1. the gas-phase dissociation IrI(CO)2 → IrI(CO) + CO: r2SCAN-D4//ωB97X-D3(BJ) (remark: not checked against measurements; includes a large, rough spin-orbit shift; a ground state's spin is unsure) bond dissociation energy at 0 K 2.85 eV
2. ZrO₂ (polar orthorhombic Pca2₁) doped with Ni on 9.38% of the cation sublattice and charge-balanced by vacancies on 4.69% of O sites, zero stress, one Zr₂₉Ni₃O₆₁ special quasirandom structure (SQS): HSE06 mean static permittivity (at fixed strain) 27.2, static permittivity along the long axis a (at fixed strain) 20.9, static permittivity along b (at fixed strain) 25.2, static permittivity along the polar axis c (at fixed strain) 35.5
3. gaseous TaS2, name: tantalum disulfide: PBE0-D3(BJ)//ωB97X-D3(BJ) (remark: not checked against measurements) vertical ionization energy 8.37 eV, adiabatic ionization energy 8.32 eV, vertical electron affinity 2.24 eV, adiabatic electron affinity 2.29 eV, anion vertical detachment energy 2.51 eV
4. NH₂/NH-terminated amorphous Si₃N₄ (4.3 NH₂/nm², 4.3 NH/nm²), reaction Ru(tmm)(CO)3 → Ru(tmm)(CO)2* + CO (Ru(tmm)(CO)3 = tricarbonyl(trimethylenemethane)ruthenium) at a full inhibitor layer of methanesulfonic acid (bound by MeSO3H + NH2* → CH3SO3* + NH3; 3.4 per nm²), supercell area 1.16 nm², p_gas = 10 Pa: transition-state theory on HSE06-D3(BJ)//r2SCAN+rVV10 (remark: not checked against measurements; from a constrained structure, not a true saddle; its edge-sharing tetrahedra may be unusually reactive; one patch of a glass that a learned potential made; the final products' energy is unknown; the slab has a lower form; with estimated vibrations) log10 of the net rate per site in s⁻¹, ignoring competing reactions (150 °C) -39.4, log10 of the net rate per site in s⁻¹, ignoring competing reactions (250 °C) -31.9, log10 of the net rate per site in s⁻¹, ignoring competing reactions (350 °C) -26.8
5. bare Mo(110) surface, C atom (bonded to H, 2 C and Ru; one of 4 alike) of intact adsorbed (benzene)(1,3-cyclohexadiene)ruthenium, adsorbed at a surface density of 0.89 × 10¹⁴ per cm²: RPBE ΔSCF on r2SCAN+rVV10 geometries (remark: its lab check passed, but had no case like this; partly dissociated, with a bond stretched by over 18%) core-level C 1s binding energy (from the Fermi level, calibrated to one measured line) 284.49 eV
6. gaseous FeF(CO)3⁻, anion of: tricarbonylfluoroiron: ωB97M-V//ωB97X-D3(BJ) (remark: spin-contaminated) ground-state spin multiplicity 3
7. pristine Ru(0001), pentanenitrile adsorbed, in-plane cell area 1.01 nm²: r2SCAN+rVV10 molecular adsorption energy (negative if bound) -2.47 eV
8. aqueous cleavage of the Si-C bond of SiF-CH2 at a corner of the cage Si4(CH2)6, whose other corners bear H (a cluster model of SiC) by water, neat H₂O, associative path, 3 added explicit H₂O: LC-ωPBE-D3(BJ)/SMD//B3LYP-D4 (remark: this method missed its lab check) Gibbs energy barrier at 25 °C (largest rise from the reactants or any minimum reached first) 197.0 kJ/mol, log10 of the Eyring rate per bond in s⁻¹ (25 °C, in pure water) -21.7
9. Mg,O-codoped wurtzite GaN with 8.33% of the cation sites occupied by Mg and 8.33% of the anion sites by O, stress-free, single Ga₄₄Mg₄N₄₄O₄ special quasirandom structure, lowest-barrier path found without constraints for polarization reversal in 48 formula units: r2SCAN+rVV10 volume per cation site (at the transition state) 23.36 Å³, c/a ratio (at the transition state) 1.643, calculated band gap (at the transition state) 2.1 eV
10. formation of MoOCl* and Cl* from MoOCl₂* on the Mo/N-terminated β-Mo₂N(001) slab: RPBE//rev-vdW-DF2 activation barrier from the adsorbed reactant 0.01 eV
11. isolated neutral V–Pd atom pair, lowest-energy state found, μ > 0 for Pd(δ+) polarity: scalar-relativistic r2SCAN dipole moment (0.25 Å apart) 0.12 D, dipole moment (0.3 Å apart) 0.99 D, dipole moment (0.35 Å apart) 0.88 D, dipole moment (0.4 Å apart) 0.87 D, dipole moment (0.45 Å apart) 1.19 D, dipole moment (0.5 Å apart) 2.09 D
12. silicon (Fd-3m, no. 227), indium replacing silicon at the Shockley partial of 90° character, Burgers vector 1/6⟨112⟩, line along ⟨110⟩, glide plane (111), core structure: glide set, with the single-period reconstruction, one defect per 15.4 Å of line: r²SCAN (remark: this method missed its lab check) binding energy to the dislocation (positive if they attract, charge -1) 0.72 eV, binding energy to the dislocation (positive if they attract, charge 0) 0.65 eV
13. Ge DB with Ge_2O backbonding near the GeO₂/Ge(001) interface, 0.9 Å into the Ge from interface 1, total charge 0, reaction: Ge-H + HF → Ge-F + H2: HISS (remark: one path at one site in one model; not checked against measurements) forward barrier 1.95 eV, reverse barrier 1.90 eV, reaction energy (final less initial state) 0.05 eV
14. reaction Ir(EtCp)* → Ir(cyclo[C(CHCH3)CHCHCHCH])* + H* on Ir(111): harmonic transition-state theory on rev-vdW-DF2 (remark: this method missed its lab check on barriers) log10 of the forward rate constant in s⁻¹ (200 °C) 5.8, log10 of the forward rate constant in s⁻¹ (300 °C) 7.0, log10 of the forward rate constant in s⁻¹ (400 °C) 7.9, log10 of the backward rate constant in s⁻¹ (300 °C, per site at unit coverages) 8.2
15. rock-salt MgO with 2 Be for Mg in 16 formula units, one quasi-random cell, (111) film at -1% biaxial strain, space group P1: r2SCAN+rVV10 (remark: not checked against measurements) effective coordination number of Mg 5.9, largest displacement of Mg from its ideal site 0.11 Å, largest displacement of O from its ideal site 0.19 Å
16. the reaction SiClN(CH3)2* → SiN(CH3)2* + Cl* on Si-terminated CoSi2(111): harmonic transition-state theory on optB88-vdW//rev-vdW-DF2 (remark: the same calculation in rev-vdW-DF2 missed its lab check on barriers; no saddle was found on the path) log10 of the forward rate constant in s⁻¹ (200 °C) 7.7, log10 of the forward rate constant in s⁻¹ (300 °C) 9.0, log10 of the forward rate constant in s⁻¹ (400 °C) 10.0, log10 of the backward rate constant in s⁻¹ (300 °C, per site at unit coverages) 11.7